Simulation summary

Crystal  Symmetry  System  Functional  Remark  Result
the reaction CHCO* → CHC* + O* on Mo(110)  -  -  harmonic transition-state theory on rev-vdW-DF2  this method missed its lab check on barriers  log10 of the rate constant of the forward reaction in s⁻¹ at 200 °C 5.7; log10 of the rate constant of the forward reaction in s⁻¹ at 300 °C 7.0; log10 of the rate constant of the forward reaction in s⁻¹ at 400 °C 7.9; log10 of the site-normalized backward rate constant in s⁻¹ at unit coverages, 300 °C -10.0
gas-phase ion-pair formation e⁻ + tBuCHO → tBu⁺ + HCO⁻ + e⁻  -  parent molecule: 2,2-dimethylpropanal  r2SCAN-D4//ωB97X-D3(BJ)  not checked against measurements  thermochemical reaction threshold ΔE(0 K) 9.63 eV
gaseous Ru(O)H  -  name: hydridooxoruthenium  ωB97X-D3(BJ)  -  charge on the Ru atom from Hirshfeld population analysis (HPA) 0.45 e; charge on the O atom from Hirshfeld population analysis (HPA) -0.34 e; charge on the H atom from Hirshfeld population analysis (HPA) -0.11 e; spin population (Hirshfeld) of the ruthenium atom 2.40; spin population (Hirshfeld) of the oxygen atom 0.59; spin population (Hirshfeld) of the hydrogen atom 0.01
bare Cu(111)  -  ordered monolayer of the thiol C10H5F17S (R-SH → RS* + ½ H2, R = 1H,1H,2H,2H-perfluorodecyl), 3.04 molecules per nm², 1 per cell  r2SCAN+rVV10 on rev-vdW-DF2 geometries  this kind of calculation missed its lab check; without the metal adatoms that real thiolates bind; such changes were mostly too negative  work function shift relative to the uncoated surface 0.05 eV
gas-phase reaction BiMe2(SMe) → BiMe2 + SMe  -  -  CCSD(T)//PBE0-D3(BJ)  not checked against measurements  bond dissociation enthalpy, ΔH_298 222.8 kJ mol⁻¹
amorphous indium gallium zinc oxide with an atomic ratio of In:Ga:Zn = 2:1:1  -  O atom (bonded to 2 In and 2 Zn at 1.98 to 2.29 Å), defect-free, quenched sample 5  r²SCAN  such values missed their lab check; a learned potential made the glass  C_Q(¹⁷O) 0.90 MHz; EFG asymmetry parameter η 0.72
0.25 ML O(hcp)/Ru(0001)-(2×2)  -  C atom (in C8H10O2Ru; bonded to 3 H and C; one of 2 alike) of the adsorbed product of the step Ru(dmbd)(CO)3 → Ru(dmbd)(CO)2* + CO* (dmbd = 2,3-dimethylbutadiene), coverage 0.99 per nm²  r2SCAN ΔSCF on r2SCAN+rVV10 geometries  its lab check passed, but had no case like this; the product may have lower forms  Fermi-referenced C 1s XPS binding energy calibrated to a single measured peak 284.39 eV
bare W(110)  -  surface W atom (bonded to H and 10 W, and to C and Si of the adsorbate; 0.1 Å above the adsorbate-free surface's top heavy atom; one of 2 alike) beside reacted SiHMe3 (split into C3H9Si (on W) and H (on W)), coverage 0.88 per nm²  r2SCAN ΔSCF on r2SCAN+rVV10 geometries  its lab check passed, but had no case like this; other products may be lower  Fermi-referenced W 4f7/2 XPS binding energy calibrated to a single measured peak 31.34 eV; XPS chemical shift of W 4f7/2 from the substrate component -0.06 eV; W 4f7/2 core-level shift excluding final-state screening, relative to the same line of the substrate 0.09 eV; core-hole screening contribution to the W 4f7/2 BE shift relative to the substrate signal -0.15 eV
removal of CO from gaseous Rh(SiH3)(CO)2 to leave Rh(SiH3)(CO)  -  -  B2GP-PLYP-D3(BJ)//ωB97X-D3(BJ)  not checked against measurements  bond dissociation energy at 0 K 1.59 eV
CaTiO3 (perovskite, 8 f.u. cell, 1 Si in place of Ti)  -  stress-free, space group P-1  GGA-PBEsol  not checked against measurements  lowest zone-centre optical mode frequency (40-atom cell, LO–TO splitting neglected) 61 cm^-1; highest optic-mode wavenumber at the Brillouin-zone centre (cell of 40 atoms, LO–TO splitting omitted) 815 cm^-1
NO* on Al/Ni-terminated NiAl(110)  -  0.94 nm² cell  rev-vdW-DF2  -  surface work function at 17.0 adsorbates/nm² 6.49 eV; mean Bader charge per adsorbate at 17.0 per nm² -0.65 e
gaseous ReO3Br  -  name: bromotrioxorhenium  PBE0-D3(BJ)//ωB97X-D3(BJ)  not checked against measurements  vertical ionization potential 11.76 eV; adiabatic ionization energy 11.67 eV; EA_v 1.60 eV; adiabatic EA 1.97 eV; vertical detachment energy (VDE) of the anion 2.61 eV
amorphous indium gallium zinc oxide with an atomic ratio of In:Ga:Zn = 4:1:1  -  Ga atom (bonded to 5 O at 1.84 to 2.24 Å), defect-free, quenched sample 2  HSE06 on r2SCAN geometries  such values missed their lab check; a learned potential made the glass  ⁷¹Ga quadrupolar coupling constant C_Q 17.2 MHz
wurtzite Al0.75Y0.25N(0001) film sandwiched between Si-terminated NiSi2(111) electrodes under short-circuit conditions  -  8 cation planes thick, ordered alloy with zigzag chains of the rarer cation, fluorite-type NiSi2 strained to fit the film, abrupt single-domain model, at the interface that the polarization points toward  r2SCAN+rVV10  not checked against measurements  areal number density of film N to electrode Si contacts 2.7 per nm²; shortest distance from a film nitrogen atom to an electrode silicon atom 1.88 Å; average N–Si contact length (N in the film, Si in the electrode) 1.88 Å; areal number density of film Al to electrode Si contacts 10.7 per nm²; shortest distance from a film aluminum atom to an electrode silicon atom 2.41 Å; average Al–Si contact length (Al in the film, Si in the electrode) 2.59 Å
beta-Si3N4  -  hafnium–carbon complex (Hf_Si–C_Si), charge 0, C1 but nearly Cs symmetry  RPBE at r2SCAN's lattice  -  d_min(C–N) at the defect 1.353 Å
H-covered InN(0001)  -  reaction GaCH3(g) → GaCH3* (adsorption of a growth species), H on three top atoms in four, 1.30 nm² cell  rev-vdW-DF2//r2SCAN+rVV10  not checked against measurements  adsorption energy E_ads (negative if bound) -2.15 eV
wurtzite GaN with Li on 8.33% of the cation sites and Hf on 16.7% of the cation sites  -  stress-free, one quasi-random Ga36Hf8Li4N48 cell, single domain  HSE  the same calculation in r2SCAN+rVV10 missed its lab check  piezoelectric strain constant d33 8.5 pm/V; piezoelectric strain constant d31 -3.1 pm/V; piezoelectric strain constant d15 -3.2 pm/V; substrate-clamped piezoelectric response d33,f along c 6.02 pm/V
hydroxylated α-Al2O3(0001) with 15.3 bridging OH/nm²  -  reaction O-H* + O-SiCl3* → (O)2SiCl2* + HCl (later ligand exchange; following O-H* + SiCl4 → O-SiCl3* + HCl; the grafted Si is bonded to one O of the surface), 1.37 nm² cell  transition-state theory on r2SCAN+rVV10  this method missed its lab check on barriers; the products lie above the transition state  log10 k (k in s⁻¹) at 100 °C 4.8; log10 k (k in s⁻¹) at 200 °C 6.2; log10 k (k in s⁻¹) at 300 °C 7.2; log10 k (k in s⁻¹) at 400 °C 7.9
α-quartz SiO2  P3221  interstitial Pt, in the lowest form on its migration path  HSE  a rival form or path lies close; not checked against measurements  Ω_rel at q = 0 25.6 Å^3
amorphous Ta2O5 with 4.7 OH per nm²  -  reaction O-H* + Ru(EtCp)2 → O-Ru(EtCp)* + EtCpH (Ru(EtCp)2 = bis(ethylcyclopentadienyl)ruthenium) at a full inhibitor layer of trimethoxy(propyl)silane (bound by Si(nPr)(OMe)3 + H* → SiC5H13O2* + CH4O; 1.6 per nm²), less one molecule per cell,, 1.27 nm² cell  HSE06-D3(BJ)//r2SCAN+rVV10  not checked against measurements; from a constrained structure, not a true saddle; one patch of a glass that a learned potential made; the slab has a lower form  ΔETS (vs. separated reactants) -0.17 eV; activation barrier from the adsorbed state 1.11 eV; change in transition-state energy due to the inhibitor (inhibited − uninhibited, most favorable site on each) -0.27 eV
tetragonal (P42/nmc) ZrO2 with Ga on 12.5% of the cation sites and Ta on 12.5% of the cation sites  -  stress-free, one quasi-random Zr24Ga4Ta4O64 cell  r2SCAN+rVV10  the tetragonal cell is distorted, and is tetragonal only on average  ρ 6.591 g/cm3; effective polar optical phonon frequency 234 cm^-1
reaction Ru(acac)2(CO)2* + H* → Ru(acac)(CO)2* + Hacac* on Al-terminated RuAl(100)  -  Hacac: acetylacetone (enol), acac: acetylacetonate  RPBE//rev-vdW-DF2  the barrier may be too low, as DFT didn't follow the whole path; the barrier may be far too high, as the path may not begin at the reactant's lowest pose; only an estimate, as no saddle converged  ΔE‡ from the separately adsorbed reactants 1.26 eV
SiH2N(CH3)2* → N(CH3)2* + SiH2* on Si-terminated TaSi2(10-12)  -  -  harmonic transition-state theory on optB88-vdW//rev-vdW-DF2  the same calculation in rev-vdW-DF2 missed its lab check on barriers; the barrier may be too low, as DFT didn't follow the whole path  log10 of the rate constant of the forward reaction in s⁻¹ at 200 °C 7.0; log10 of the rate constant of the forward reaction in s⁻¹ at 300 °C 8.0; log10 of the rate constant of the forward reaction in s⁻¹ at 400 °C 8.8; log10 of the site-normalized backward rate constant in s⁻¹ at unit coverages, 300 °C 8.0
gas-phase negative ion formation via e⁻ + V(SiH3)Cl3 → V(SiH3)Cl2⁻ + Cl  -  -  CCSD(T)//ωB97X-D3(BJ)  not checked against measurements; some of this molecule's thresholds have a large triples correction  thermochemical reaction threshold ΔE(0 K) 0.93 eV
one N atom replacing one O atom in amorphous In-Ga-Zn oxide (In:Ga:Zn atomic ratio 2:2:1)  -  at an O site originally bonded to Ga at 1.79 Å, In at 2.10 Å, In at 2.12 Å  DD-PBE0  a learned potential made the glass; not checked against measurements, and a related check on crystals missed; one site in one model  trap depth Ec − Et (-1/+1) 1.55 eV; trap level Et − Ev (-1/+1) 2.15 eV
gas-phase reaction GeEt4 → GeHEt3 + C2H4  -  -  r2SCAN-D4//PBE0-D3(BJ)  not checked against measurements  enthalpy of activation, ΔH‡, at T = 298 K for one step 354.7 kJ mol⁻¹
P-doped wurtzite Al0.67Sc0.33N (2.08% anion substitution)  -  stress-free, one quasi-random Al32Sc16PN47 cell  GGA-PBEsol  -  clamped static relative permittivity perpendicular to the c axis 10.24; static dielectric constant parallel to c at constant strain, ε∥^S 14.47
low-density a-InGaZnO4 (ρ = 5.24 g/cm³)  -  O atom (of a hydroxyl; neighbours Ga at 1.89 Å (which has 4 O), Zn at 1.97 Å (4 O); H at 0.966 Å; 0.97 Å from the defect) at an O vacancy holding two H (charge +2; as one H on metal and a hydroxyl; the missing O was bonded to 2 Ga and 1 Zn; nearest metals Ga at 1.7 Å, Ga at 1.9 Å, In at 4.0 Å, Ga at 4.0 Å and Zn at 4.2 Å)  r2SCAN ΔSCF  a learned potential made the glass; without the cell's charged background, about 0.2 eV higher per unit of positive charge  EB(O 1s) − ⟨EB(O 1s, defect-free film)⟩ 2.33 eV
SO2 on a Si(100)-(2×1) slab whose dimer atoms each carry one H  -  coverage 0.85 per nm², reacted: 1 of its O on 1 Si, its S on 1 Si, inserted into a surface bond, and in the surface 1 Si-Si bond opened  RPBE-D3//r2SCAN+rVV10  not checked against measurements; other products may be lower  adsorption energy of the reacted state relative to the gas-phase molecule (negative if exothermic) -0.62 eV
amorphous indium gallium zinc oxide with an atomic ratio of In:Ga:Zn = 10:1:1  -  O atom (neighbours In at 2.07 Å (which has 5 O), In at 2.19 Å (5 O), In at 2.29 Å (5 O), In at 2.43 Å (6 O); 3.05 Å from the defect) at an O vacancy holding one H (charge -1; as H on metal; the missing O was bonded to 4 In; nearest metals In at 1.7 Å, In at 1.9 Å, In at 2.2 Å, In at 3.1 Å and In at 3.7 Å)  LAK ΔSCF on r2SCAN geometries  not checked against measurements; a learned potential made the glass; it may ionize in a larger cell; metals trap two of the electrons, and in HSE06 such forms are almost never as stable as charge +1; without the cell's charged background, about 0.2 eV higher per unit of positive charge  EB(O 1s) − ⟨EB(O 1s, defect-free film)⟩ 0.13 eV
Cl(ads) on bare Ni(100), atomic adsorption  -  coverage 1.04 per nm²  rev-vdW-DF2  the same calculation in r2SCAN+rVV10 missed its lab check  binding energy to the surface (negative if bound) -3.94 eV; adsorption energy with respect to 1/2 Cl2(g) -2.52 eV
gas-phase negative ion formation via e⁻ + CrF2 → CrF⁻ + F  -  -  r2SCAN-D4//ωB97X-D3(BJ)  not checked against measurements  thermochemical reaction threshold ΔE(0 K) 4.44 eV